First-principles data

HSE06 on r2SCAN geometries run on In-Ga-Zn oxide (amorphous, 2:1:3 metal atomic ratio), Zn atom (bonded to 4 O at 1.99 to 2.02 Å), defect-free, quenched sample 7 (remark: such values missed their lab check; a learned potential made the glass) finished: ⁶⁷Zn quadrupole coupling C_Q (eQV_zz/h) = 19.0 MHz
optB88-vdW//rev-vdW-DF2 run on the reaction Al(CH3)BrCl* → AlBrCl* + CH3* on Al-terminated D023-ZrAl3(110) (remark: this method puts whole depositions too far uphill) finished: ΔE of reaction with adsorbates at infinite separation = 0.32 eV
r2SCAN+rVV10//rev-vdW-DF2 run on N2H4 adsorbed on the (0001) surface of Ru precovered with 1.3 chd per nm², 1.59 nm² cell, chd: 1,3-cyclohexadiene (remark: the same calculation in rev-vdW-DF2 missed its lab check on clean surfaces; the search may have missed a lower arrangement of the layer) finished: adsorption energy E_ads (negative = bound) = -1.52 eV
HISS run on tetragonal SrTiO3 [I4/mcm], Co on Ti's site, net spin 2 μB at charge +1 and 1 μB at charge 0 (remark: the same atoms are lower as another defect; the spin is unsure; depends on the cell's size; may include a distortion of the host itself; such barriers missed their lab check, and real ones can be far lower) finished: ΔE_b for e⁻ capture (Marcus), initial charge state +1 = 1.93 eV, classical barrier to hole trapping by the defect in charge state 0, from configuration-coordinate curves = 0.06 eV, non-radiative hole-capture barrier by Marcus theory, starting from charge state 0 = 0.06 eV
LDA on r2SCAN+rVV10 geometries run on Pca2_1 HfO2 (111) slab in vacuum (6 cation layers), polar axis c, with 1 × (OH⁻ added on the positive face and H⁺ added on the negative face), doped with 1 Al for Hf and 1 interstitial H per 45 Å² cell, dopants in the outermost cation layer at the polarization's negative face (remark: not checked against measurements; includes a lasting rearrangement of the host) finished: dissolution energy of aluminium from α-alumina and H2O, with monoclinic HfO2 as by-product = -0.564 eV per Al
harmonic transition-state theory on r2SCAN+rVV10//rev-vdW-DF2 run on the reaction CH3CH2OH* → CH3CH2O* + H* on Ir(111) precovered with 1.9 (MeCp) per nm², 1.61 nm² cell (remark: the same calculation in rev-vdW-DF2 missed its lab check on clean surfaces' barriers) finished: lg(k_fwd/s⁻¹) at 200 °C = 7.0, lg(k_fwd/s⁻¹) at 300 °C = 7.9, lg(k_fwd/s⁻¹) at 400 °C = 8.6, log₁₀(k_−1/s⁻¹), reverse step, per site with θ = 1 for each reacting adsorbate, T = 300 °C = 7.9
r2SCAN run on amorphous In-Ga-Zn oxide (In:Ga:Zn = 2:1:1), O vacancy (charge +1) (remark: not checked against measurements; a learned potential made the glass; such forms are almost never the stable ones; some sites may ionize in a larger cell) finished: SD of the complete ESR hyperfine pattern from In, Ga and H (25-site average) = 215.2 mT, standard deviation σ of the entire electron paramagnetic resonance spectrum due to indium, gallium and hydrogen hyperfine splittings, smallest of 25 sites = 50.3 mT, rms width of the whole ESR spectrum from In, Ga and H hyperfine splittings (largest of 25 sites) = 417.6 mT, 1σ spread over 25 sites in the rms width of the full EPR spectrum due to In, Ga and H hyperfine splittings = 115.8 mT
optB88-vdW on rev-vdW-DF2 geometries run on clean Pt(111) single-crystal surface, ordered monolayer of the phosphonic acid C6H2F5O3P (R-PO(OH)2 → RPO3H* + ½ H2, R = pentafluorophenyl), 3.75 molecules per nm², 2 per cell (remark: this kind of calculation missed its lab check; such changes were mostly too negative; noisy by about 0.05 eV; includes a rearrangement of the surface) finished: work-function modification Δϕ due to the coating = -0.41 eV
optB86b-vdW on r2SCAN geometries run on hexagonal Ta2AlC [P63/mmc, hexagonal], vacancy-mediated migration of Os, on Al's site, paired with a vacancy of Al (remark: the same calculation in r2SCAN missed its lab check) finished: diffusion activation energy at constant vacancy concentration = 1.03 eV
PBEsol (partly with r2SCAN force constants) + T-matrix run on 3C-SiC [F-43m, cubic], point defect Te_C, charge +2 (remark: not checked against measurements; the defect's scattering is probably a little low; a charged defect's resonance can depend on the cell's size) finished: lowest resonant phonon-scattering frequency, sharp or broad, from the scattering phase shifts = 3.8 THz
PBEsol run on Ruddlesden-Popper Sr5Ti4O13 with 2 Ba for Sr in 2 formula units, lowest arrangement found, stress-free, space group Cc, the ideal Ruddlesden-Popper cell's axes a ≤ b, single domain at 0 K and fixed strain (remark: the same calculation in r2SCAN+rVV10 missed its lab check; functionals disagree on whether it's polar; the cell is polar, so this may be a frozen ferroelectric's response) finished: ⟨ε_s⟩ = 214, static k-value in the a direction = 294, static dielectric constant along b = 294, ε_c(0) = 54.8
PBEsol on r2SCAN geometries run on HCl-dosed clean amorphous HfO2, 10.0 HCl/nm², recoil ejection of HCl from the surface, kick along the outward normal to the group HCl as a whole, which has no covalent bonds to the surface and whose Cl lies 1.31 Å below the highest atom, 1.19 nm² cell at 0 K (remark: not checked against measurements; a learned potential made the glass) finished: frozen-geometry removal energy E_rem of neutral HCl = 0.38 eV
HISS run on O-site N near the a-Al2O3/a-InGa3Zn2O8 interface, 0.7 Å into the amorphous Al2O3 from interface 1, at a site bonded to 3 Al (remark: one site in one model; shallow levels aren't counted; includes a wider rearrangement of the stack; a more oxidized form may be more stable; a charge that is stable in HSE06 wasn't tried in r2SCAN) finished: equilibrium charge state for E_F = E_VBM of a-InGa3Zn2O8 = 5 e, stable defect charge for the Fermi level at the bottom of the conduction band of amorphous InGa3Zn2O8 = -1 e
HISS run on Fe_Ga near the Si3N4/GaN polar-face interfaces, 3.2 Å into the GaN from interface 1, the Ga face, (0001), of GaN against Si3N4 (remark: one site in one model) finished: E(0/-1) − E_V, with E_V of GaN = 2.52 eV
HSE06-D3(BJ)//r2SCAN+rVV10 run on β-Si3N4(0001) with surface group densities of 6.0 nm⁻² for NH2 and 6.0 nm⁻² for NH, etch step (*N)2(*NH)SnF + HCl(g) → (*N)2SnClF···*NH2 (HCl adding across the Sn-N back bond (to *NH); Sn in place of the reacting Si atom), 1.50 nm² cell (remark: not checked against measurements) finished: E_rxn (product minus isolated reactants) = -1.29 eV
HSE06 on r2SCAN geometries run on In-Ga-Zn oxide (amorphous, 1:4:1 metal atomic ratio), Ga atom (bonded to 4 O; 2.46 Å from the defect) at interstitial H (charge +1; as a hydroxyl; nearest metals Zn at 2.4 Å, Ga at 2.5 Å, Ga at 2.5 Å, In at 2.7 Å and In at 2.8 Å) (remark: such values missed their lab check; a learned potential made the glass) finished: ⁷¹Ga QCC (C_Q) = 27.3 MHz
RPBE//rev-vdW-DF2 run on CH3N(CH3)CH2CH2N(CH2)CH2* dissociation into CH3N(CH3)CH2CH2NCH2* and CH2* on the Co/Si-terminated CoSi2(110) surface finished: activation barrier relative to the adsorbed reactant = 0.56 eV
PBE0-D3(BJ)/SMD//B3LYP-D4 run on rupture of the silicon–oxygen bond of the low-k organosilicate model compound Si(CH3)2(OH)-OSi(OH)3 by the combined action of HF and H3O⁺ in an aqueous medium, 3 further explicit waters, etchant at 1 mol/L, its parts already together, direct path with no adduct (remark: this method missed its lab check; the change with temperature is unreliable) finished: log10 of the per-bond transition state theory rate in s⁻¹ at 80 °C with 1 M preformed etchant complex = -0.2
G0W0@ωB97X-D3(BJ)//ωB97X-D3(BJ) run on gaseous ZrCl3Br, name: bromotrichlorozirconium (remark: not checked against measurements) finished: BE of occupied level 1 (levels counted from the highest, degeneracies grouped) = 11.4 eV, BE of occupied level 2 (levels counted from the highest, degeneracies grouped) = 12.1 eV, BE of occupied level 3 (levels counted from the highest, degeneracies grouped) = 12.5 eV, BE of occupied level 4 (levels counted from the highest, degeneracies grouped) = 13.1 eV, BE of occupied level 5 (levels counted from the highest, degeneracies grouped) = 13.6 eV, BE of occupied level 6 (levels counted from the highest, degeneracies grouped) = 23.9 eV
PBEsol run on uncovered (110) face of molybdenum, band of the symmetric N-H stretch of NH2 bonded to Mo and N (one mode per cell) at the reacting site after the step N2H4 → NHNH2* + H* (N2H4 dissociates at a bond to H), 1.1 nm² cell (remark: the product may have lower forms) finished: d_avg of the bonds involved in the stretching mode = 1.031 Å
r2SCAN+rVV10 run on Ni_6 adsorbed on pristine rutile TiO2(110), lowest flat-lying form (remark: depends on the slab's thickness) finished: minimum Ni-Ni interatomic distance in the cluster = 2.24 Å, minimum distance to surface O atoms = 1.98 Å, cluster charge by Bader (QTAIM) partitioning = 1.71 e, sum of the Hirshfeld spin moments of the cluster atoms = 5.2 μB, cluster–substrate binding energy excluding the relaxation of the detached cluster (positive = bound) = 7.47 eV
r2SCAN ΔSCF on r2SCAN+rVV10 geometries run on AlN(10-10) with one NH2 adsorbed at each top-layer Al site and one H at each top-layer N site, C atom (bonded to 3 H and Ga; C-Ga 1.98 Å) of intact adsorbed GaMe3, coverage 1.08 per nm² (remark: not checked against measurements) finished: ΔE_B(C 1s) relative to gas-phase TMGa (C bound to 3 H and Ga) = -2.19 eV, initial-state part of the C 1s binding-energy shift relative to C bonded to 3 H and Ga in gas-phase GaMe3 = -1.26 eV, C 1s CLS final-state contribution (ref. C bonded to 3 H and Ga, gaseous TMGa) = -0.93 eV
harmonic transition-state theory on r2SCAN+rVV10//rev-vdW-DF2 run on SiH3SiH_ad → SiH3_ad + SiH_ad on ZrSi2(021) (Si-term., c < a < b) (remark: the same calculation in rev-vdW-DF2 missed its lab check on barriers; a bond is so stretched that an adsorbate may be little more than its pieces; the barrier may be far too high, as the path may not begin at the reactant's lowest pose; the path may not begin at the reactant's pose) finished: lg(k_fwd/s⁻¹) at 200 °C = 7.4, lg(k_fwd/s⁻¹) at 300 °C = 8.4, lg(k_fwd/s⁻¹) at 400 °C = 9.1
DD-PBE0 on HSE06 geometries run on h-BN [P63/mmc], C on B's site next to C on B's site, at the measured lattice, charge +1, spin 1/2, about C2v symmetry, nucleus: N with 1 C at 1.39 Å and 2 B at 1.46 to 1.47 Å, 1.39 Å from the atom with the most spin, mean of 2 alike finished: ¹⁴N isotropic hyperfine coupling constant = -1.00 MHz, axial part b of the ¹⁴N hyperfine interaction (A∥ = a_iso + 2b) = 3.36 MHz, ¹⁴N nuclear quadrupole coupling constant = 2.53 MHz, local spin population from Voronoi analysis = 0.056 electrons
optB86b-vdW run on parallel bilayer of CdI2-type CaCl2 sliding from AbC AbC to AbC BcA stacking, sites lettered from the bottom, anions in capitals (remark: not checked against measurements; this method probably binds layers somewhat too strongly) finished: interlayer binding energy (in AbC BcA stacking) = 13.81 meV/Å², energy barrier for sliding out of AbC BcA stacking = 22.79 meV per unit cell, sliding barrier per area (out of AbC BcA stacking) = 1.592 meV/Å², sliding barrier relative to AbC AbC stacking = 11.22 meV per unit cell
r2SCAN run on amorphous gallium zinc oxide with an atomic Ga:Zn ratio of 5:1, O atom (bonded to 2 Ga and 1 Zn at 1.80 to 1.92 Å), defect-free, quenched sample 3 (remark: such values missed their lab check; a learned potential made the glass) finished: ¹⁷O quadrupole coupling C_Q (eQV_zz/h) = 5.32 MHz, asymmetry parameter of the nuclear quadrupole interaction = 0.28
PBEsol ΔSCF on r2SCAN+rVV10 geometries run on Si(100)-(2×1) with one NH2 and one H coadsorbed on each dimer in a non-alternating arrangement along the row, C atom (in CO2; bonded to 2 O, and to Si of the surface) of reacted CO2 (inserted into a surface Si-Si bond), coverage 0.85 per nm² (remark: other products may be lower; less sure, as electrons probably drifted into a level that the hole pulls down) finished: C 1s binding energy (referenced to the vacuum level of the adsorbate-free surface, calibrated to one measured line) = 291.48 eV
rev-vdW-DF2 run on ε-TaN(10-11), N termination, with H in a subsurface interstitial site, the most weakly bound atom of an adsorbed layer of 9.5 H atoms/nm² (8 per cell), with the others left on the surface, most stable site up to 2.15 Å deep finished: Δz of H from the topmost clean-surface atoms (positive outward) = -2.09 Å, closest hydrogen–tantalum contact distance = 1.91 Å, closest hydrogen–nitrogen contact distance = 2.28 Å, r(H···H) to the closest other H in the layer = 3.06 Å, H Bader charge = -0.47 e
PBEsol on HSE06 geometries run on HfZrO4 [Pc, monoclinic], point defect Cr_Hf, polar orthorhombic phase, Hf and Zr in alternate (001) planes, charge -1, spin 3/2, about C1 symmetry, nucleus: O with 1 Cr at 2.05 Å, 1 Zr at 2.12 Å and 1 Hf at 2.13 Å, 2.05 Å from the atom with the most spin finished: ¹⁷O Fermi contact term = 3.13 MHz, anisotropic part b of the ¹⁷O hyperfine interaction (A∥ = a_iso + 2b) = 1.48 MHz, local spin population from Voronoi analysis = 0.023 electrons
ωB97X-D3(BJ) run on gaseous Sn(CH3)(OH)3 finished: electric dipole moment = 0.29 D
HSE06 run on interstitial O2 in amorphous Ga-Zn-O (Ga:Zn = 2:1), mean over sites beside voids (remark: a learned potential made the glass; not checked against measurements; it may sooner change its charge at most sites; a lower hop is often missed; one hop doesn't show how mobile it is) finished: minimum E_a for one intersite jump of O2 (q = 0) = 1.55 eV
r2SCAN run on amorphous indium gallium oxide with an atomic In:Ga ratio of 1:2, Ga atom (bonded to 4 O; 3.67 Å from the defect) at interstitial H (charge -1; as H on metal; nearest metals Ga at 1.5 Å, In at 2.7 Å, Ga at 2.8 Å, Ga at 3.5 Å and Ga at 3.6 Å) (remark: such values missed their lab check; a learned potential made the glass; usually not the lowest form at this charge; includes a lasting rearrangement of the glass) finished: ⁷¹Ga QCC (C_Q) = -14.4 MHz, asymmetry parameter of the nuclear quadrupole interaction = 0.75